First-principles data

formula  space group  system  theory  remark  elastic stiffness c44 [GPa]  ν_VRH  longitudinal sound velocity v_l (polycrystalline) [km/s]  shear sound speed (polycrystalline) [km/s]  Debye temperature from elastic constants [K]
IrNi2Si4  R-3m, rhombohedral  -  MACE-MPA-0 (machine-learned potential)  -  86.26  0.366  5.804  2.667  373.0
Ti5GeSi2  I4/mcm, tetragonal  -  SevenNet-0 (machine-learned potential)  -  59.67  0.325  6.609  3.368  447.7
Ti3MnS6  R-3  -  MACE-MPA-0 (machine-learned potential)  -  37.53  0.173  5.684  3.575  446.0
PdCuO2  R-3m, rhombohedral  -  PET-OMat-S (machine-learned potential)  -  30.08  0.380  5.278  2.321  346.3
MgY2  I4/mmm, tetragonal  lattice fixed to that of MgLa2  SevenNet-0 (machine-learned potential)  doubtful: it relaxed to a cell whose proportions differ from the given one's by over 8%  8.98  0.394  3.365  1.407  147.2
CsCl-type CaHg  Pm-3m  -  LDA  -  34.78  0.279  3.193  1.768  202.1
Sc5Ag4Sn  P4/mmm  -  MACE-MPA-0 (machine-learned potential)  -  38.63  0.332  3.949  1.983  240.6
Ir8CuAg  P4/m, tetragonal  -  MACE-MPA-0 (machine-learned potential)  -  157.2  0.316  5.009  2.597  356.4
Ba2Ag4CuGe3  P-4m2, tetragonal  -  PET-MAD-S 1.6 (machine-learned potential)  -  16.25  0.357  3.482  1.642  194.3
half-Heusler HfPtPb  F-43m, cubic  -  AM05  -  64.24  0.317  3.880  2.010  239.4
Ni3In2  P-3m1, trigonal  -  PET-OMat-S (machine-learned potential)  -  41.89  0.406  4.061  1.617  216.7
Hg2MgSeTe2  P3m1  on the lattice of Hg2CdSeTe2  PBEsol  -  11.56  0.343  2.953  1.444  151.2
CeScNi2Bi2  P-4m2  -  PET-OMat-S (machine-learned potential)  -  32.13  0.274  3.912  2.184  257.1
BaAl2HfO6  P4/mmm, tetragonal  -  MACE-MPA-0 (machine-learned potential)  -  94.06  0.286  6.481  3.549  532.2
Pt5Ag3  R-3m, rhombohedral  -  EAM (force field)  -  54.14  0.376  4.214  1.878  255.1
MoMnGaC  P-3m1, trigonal  -  PET-OMat-S (machine-learned potential)  -  108.2  0.293  6.149  3.325  478.6